Simulation summary

- wurtzite Ga0.75Sc0.25N with In on 12.5% of the cation sites, stress-free, one quasi-random Ga30Sc12In6N48 cell: DFT (LDA) (remark: not checked against measurements) a-axis lattice parameter 3.280 angstrom, unit-cell parameter c 5.218 angstrom
- SiClCH2CHCH2 adsorbed on Ni/Si-terminated NiSi(111): rev-vdW-DF2 (remark: the surface itself rearranges) d(C_ads–Si_surf), shortest 1.92 angstrom, d(Si_ads–Ni_surf), shortest 2.38 angstrom, minimum Si-Si bond length between adsorbate and surface 2.40 angstrom, longest C–C bond in the adsorbed species 1.54 angstrom, internal C-Si bond length of the adsorbate 1.91 angstrom, internal Si-Cl bond length of the adsorbate 2.13 angstrom
- tetragonal Nb2OsB2 [P4/mnc, tetragonal], r2SCAN-optimized geometry: PBEsol + Boltzmann transport with a constant relaxation time (remark: the same calculation in r2SCAN missed its lab check on Hall coefficients for a constant mean free path) initial slope dρ_H/dB of the ordinary Hall resistivity for B ∥ a at 295 K (negative if electron-like) 3.73 ×10⁻¹⁰ m³/C, ordinary part of the weak-field Hall coefficient at 295 K for H//c (RH < 0 if electron-like) -5.99 ×10⁻¹⁰ m³/C, 295 K ordinary Hall coeff. (low field, avg. over directions, − for electrons, + for holes) 0.492 ×10⁻¹⁰ m³/C
- indium gallium oxide (amorphous, 1 In per 1 Ga), In atom (with a share of the trapped electrons; neighbours O at 2.08, 2.10 and 2.10 Å; nearest metal In at 2.83 Å; 3.16 Å from the defect) at an O vacancy holding one H (charge -1; as H on metal; the missing O was bonded to 2 In and 1 Ga; nearest metals Ga at 1.7 Å, In at 2.3 Å, In at 2.4 Å, Ga at 3.1 Å and In at 3.2 Å): HSE06 on r2SCAN geometries (remark: such values missed their lab check, which had only other elements; a learned potential made the glass; metals trap two of the electrons, and in HSE06 such forms are almost never as stable as charge +1) QCC C_Q for In-115 340 MHz, quadrupolar asymmetry parameter ηQ 0.26